DFT results

HSE06 run on Mn1 Ru2 Sc2 Sn1 (space group P-3m1) finished: net magnetic moment = 0.51 μB/atom
PBEsol run on La1 Nb2 Ru3 (space group P4/mmm) finished: volume = 17.5 Å³/atom
HISS run on Ga2 Na2 Se3 Te1 (space group C2) finished: computed smallest direct gap = 3.150 eV, hole mass (harmonic mean over directions) = 0.507 m_e, shear modulus (Hill average) = 11.50 GPa, Young's modulus (Hill average) = 30.70 GPa, Poisson's ratio (Hill average) = 0.335, longitudinal speed of sound in a polycrystal = 3.366 km/s
PET-OMat-S (machine-learned potential) run on Ba2 Mn1 O2 P2 Zn2 (space group I4/mmm) finished: shear modulus (Hill average) = 38.06 GPa, Young's modulus (Hill average) = 93.92 GPa, elastic constant C11 = 121.1 GPa, elastic constant C12 = 51.82 GPa, elastic constant C13 = 33.77 GPa, elastic constant C33 = 72.63 GPa
PET-OMat-S (machine-learned potential) run on As1 Ga3 In1 Sb3 (space group R3m), -3% biaxial strain in the (0001) plane finished: energy relative to the unstrained cell = 16.38 meV/atom, mean in-plane stress, positive in tension = -2.984 GPa
r2SCAN+rVV10 run on Ag5 Al1 (space group P4/mmm), +1.5% uniaxial strain along [100] finished: computed band gap = 0.00 eV
HSE06 run on Co1 In2 O8 Rh1 (space group P-1) finished: net magnetic moment = 0.33 μB/atom
r2SCAN+D3(BJ) run on VF5 (space group Cc), at 2 GPa (remark: without LO-TO splitting) finished: highest zone-center phonon frequency = 847 cm-1